Computed values

[hybrid DFT (HSE06)] monoclinic hafnium oxide, pair made of a Li interstitial defect and Mg incorporated on the Hf sublattice (Li_i–Mg_Hf), charge 0, spin 1/2, about C1 symmetry, nucleus: O with 1 Li at 2.01 Å, 2 Hf at 2.03 to 2.13 Å and 1 Mg at 2.07 Å, 2.68 Å from the atom with the most spin (remark: this charge is never the stable one): ¹⁷O principal hyperfine coupling constant (smallest in magnitude) = -1.35 MHz, ¹⁷O principal hyperfine coupling constant (middle by magnitude) = -1.41 MHz, ¹⁷O principal hyperfine coupling constant (largest in magnitude) = -20.4 MHz, core-polarization contribution to the ¹⁷O isotropic hyperfine coupling constant = 5.11 MHz